Calculated properties

Be2CON2 (#26), element: N, hole: whole
functional: r2SCAN, with a whole hole
N K-edge E_0 (first inflection, FCH): 399.4 eV
N K-edge first-peak energy with a full core hole: 405.5 eV
X-ray absorption cross section at the first maximum of the nitrogen K edge in the full-core-hole approximation: 1.924 Mb
N K-edge XAS energy at maximum intensity, E_max (FCH): 405.5 eV